DFT results

tetragonal V$_4$NiPt$_5$ intermetallic (P4/mmm) by r2SCAN meta-GGA → Fermi-level density of states 0.76 per eV per atom